Calculated properties

Formula	Theory	Band offset VBM(first layer) − VBM(second layer) [eV]	Computed E_g(first layer) [eV]	Computed E_g(second layer) [eV]
NaNbO3/NaSbO3 heterojunction, coherently strained to (001)-oriented CaTiO3	a dielectric-dependent hybrid+SOC	0.824	3.54	3.93
AgTaO3/K0.5Na0.5SbO3 heterojunction, coherently strained to (001)-oriented SrZr0.25Ti0.75O3	a dielectric-dependent hybrid+SOC	0.978	3.28	2.21
PbTiO3/CaSnO3 heterojunction, coherently strained to (001)-oriented PbTiO3	a dielectric-dependent hybrid+SOC	1.80	2.47	5.08
Ca0.5Pb0.5Zr0.75Sn0.25O3/BaZrO3 heterojunction, coherently strained to (001)-oriented BaSnO3	a dielectric-dependent hybrid+SOC	1.21	4.45	5.26